Computed values

pristine rhodium (111) substrate, O atom (in C5H7O2; bonded to C, and to Rh of the surface) of the adsorbed product of the step Cu(acac)2 → Cu(acac)* + acac*, coverage 1.01 × 10¹⁴ cm⁻² by r2SCAN ΔSCF on r2SCAN+rVV10 geometries (remark: its lab check passed, but had no case like this; the product may have lower forms) => O 1s binding energy (referenced to the Fermi level, calibrated to one measured line) 530.20 eV
C54-type TiSi₂(001), clean and reconstructed, after O adsorption at 5.1 nm⁻², 1.57 nm^2 surface supercell by rev-vdW-DF2//r2SCAN+rVV10 (remark: a rebuilt layer, which a real surface needn't reach) => φ 4.76 eV, work function change upon surface modification 0.18 eV
4H-SiC (P63mc), Al on Si's site next to Si on C's site, 4H polytype, charge 0, spin 1/2, on the quasi-cubic site of C and the quasi-cubic site of Si, about C3v symmetry, nucleus: Si with 3 Si at 2.16 to 2.17 Å and 1 Al at 2.36 Å, part of the defect and with the most spin by DFT-HSE06 => ∫(ρ↑ − ρ↓) dV over the atom's Voronoi cell 0.411 electrons, integrated s spin density inside the atomic PAW sphere 0.019 electrons, PAW-sphere p spin population of the atom 0.193 electrons, d contribution to the site's PAW-sphere spin magnetisation 0.002 electrons
monoclinic ZrO2 (P21/c), Ag on Zr's site, charge +2, spin 1/2, about C1 symmetry, nucleus: O with 3 Zr at 2.17 to 2.24 Å, with the most spin by DD-PBE0 on HSE06 geometries (remark: a lower, rearranged state exists) => ¹⁷O Fermi contact term -44.0 MHz, ¹⁷O anisotropic hfi parameter (A∥ − a)/2 -118 MHz, ¹⁷O quadrupolar coupling constant C_Q -12.9 MHz, ∫(ρ↑ − ρ↓) dV over the atom's Voronoi cell 0.777 electrons
H-covered Ge(110), reaction GaCH3(g) + H* → GaH(CH3)* (insertion in a surface bond) at a surface Ge atom, 1.36 nm² cell by rev-vdW-DF2//r2SCAN+rVV10 (remark: not checked against measurements) => activation energy with respect to the adsorbed reactant 0.36 eV, TS energy vs. separated reactants 0.01 eV, reverse activation energy 1.30 eV, energetic span of the reaction path (largest rise from any state to a later one) 0.36 eV
amorphous In-Ga oxide (In:Ga = 3:1), Ga atom (bonded to 5 O at 1.86 to 2.17 Å), defect-free, quenched sample 8 by HSE06 on r2SCAN geometries (remark: such values missed their lab check; a learned potential made the glass) => gallium-71 quadrupolar coupling C_Q 18.5 MHz
aluminum nitride, Re on the Al site, M_tot = 5 μ_B at q = -1, M_tot = 4 μ_B at q = -2, metastable state at q = -2 by DFT-HSE06 => mass-weighted displacement ΔQ between charge states -1 and -2 3.83 amu^½ Å, largest atomic displacement between the -1 and -2 charge states 0.26 angstrom
gaseous NiBr(NH2), name: amidobromonickel by binary-encounter-Bethe (BEB) theory on G0W0 levels//ωB97X-D3(BJ) (remark: not checked against measurements) => electron-impact ionization rate constant (Maxwellian EEDF, T_e = 2 eV) 3.4e-16 m³/s, electron-impact ionization rate constant (Maxwellian EEDF, T_e = 3 eV) 2.6e-15 m³/s, electron-impact ionization rate constant (Maxwellian EEDF, T_e = 5 eV) 1.6e-14 m³/s, electron-impact ionization rate constant (Maxwellian EEDF, T_e = 10 eV) 7.4e-14 m³/s
hydroxylated w-ZnO(0001) with a bridging OH coverage of 5.6 nm⁻², In atom (in C4H10In; bonded to 2 C, and to 2 O of the surface) of the adsorbed product of the step O-H* + InEt3 → O-InEt2* + C2H6, coverage 0.92 × 10¹⁴ cm⁻² by PBEsol ΔSCF on r2SCAN+rVV10 geometries (remark: not checked against measurements; the slab has an unscreened polarization field; the product may have lower forms) => core-level In 3d5/2 binding-energy shift (relative to In bonded to 3 C in gaseous InEt3) -2.86 eV
an extra Ir atom in amorphous SnO2, Fermi level at mid-gap by HSE06 on r2SCAN geometries (remark: not checked against measurements; a learned potential made the glass; no lower charge was tried; the cell was lower at charge 0, +1, +2 and +3, which isn't counted; charge or spin leaves the guest in some cells; an electronic state is unsure) => lowest-energy charge state -1 e
bare Co(0001), ordered monolayer of the phosphonic acid C11H26NO3P (R-PO(OH)2 → RPO3H* + ½ H2, R = 11-aminoundecyl), 3.81 molecules per nm², 1 per cell by rev-vdW-DF2 => n(gauche) for the tail bonds 0 per cell, mean number of adsorbate–substrate bonds 3 per molecule, mean bond length between adsorbate O and surface Co 2.12 angstrom
CHCHCHC adsorbate on Al/Cu-terminated η2-CuAl(001) slab (axes b < c < a) by rev-vdW-DF2 (remark: this method missed its lab check) => E_form using CH₄ gas and H₂ gas as references 5.22 eV
shorted FeCAP made of (001)-oriented Pca21 Hf₀.₅Zr₀.₅O₂ and (111)-oriented, tantalum-terminated TaN electrodes, 8 cation planes thick, ordered alloy, rock-salt TaN strained to fit the film, abrupt single-domain model, polarization counted from cubic fluorite, with 1/2 H added for each outermost cation at its top interface, at the bottom electrode by RPBE on r2SCAN+rVV10 geometries (remark: the same calculation in r2SCAN+rVV10 missed its lab check; an electrode reconstructed; includes any change in the interface's bonding) => electron barrier with polarization pointing away from the electrode minus that with it pointing toward the electrode -0.76 eV
pristine RuAl (110) facet, Pt atom (bonded to 4 C, and to 2 Ru and Al of the surface) of intact adsorbed Pt(MeCp)Me3, coverage 1.00 × 10¹⁴ cm⁻² by r2SCAN+rVV10 (remark: partly dissociated, with a bond stretched by over 18%; at best metastable, as a reacted form is lower) => shortest Pt–C bond 2.09 angstrom, max. Pt-C bond distance 2.28 angstrom, minimum adsorbate–substrate bond length d(Pt–Ru) 2.57 angstrom, maximum bond length r_max(Pt–Ru_surf) 2.86 angstrom, distance from adsorbate Pt to the bonded surface Al atom 2.73 angstrom, perpendicular height above the outermost heavy atom of the adsorbate-free substrate 2.3 angstrom
Si₀.₅Ge₀.₅(100) dimer row with OH on Si and H on Ge in every dimer, alternating side to side, band of the antisymmetric Si-C stretch of CH3 bonded to Si (mixed with the rock of CH3 bonded to Si; 2 modes per cell) at the reacting site after the step O-H* + SiMe3(NMe2) → O-SiMe3* + HNMe2, supercell cross-section 1.2 nm² by DFT-PBEsol (remark: not checked against measurements; one random arrangement of the alloy; the product may have lower forms; rough, from few k-points) => sum of the two in-plane components of the infrared intensity per cell 7.8 km/mol
initially bare diamond(100), with symmetric dimers (2×1), then modified (added F: 7.9 per nm²), recoil ejection of F from the surface, kick along the outward normal to the F atom, which has 1 F-C bond to the surface and is outermost, 1.01 nm² cell at 0 K, one trajectory after a recoil of 5.645 eV by r2SCAN molecular dynamics => force on fluorine directed back towards the surface at 7.58 fs 4.45 eV/Å, force on fluorine directed back towards the surface at 17.68 fs 3.11 eV/Å, force on fluorine directed back towards the surface at 32.22 fs 1.00 eV/Å, force on fluorine directed back towards the surface at 50.41 fs 0.42 eV/Å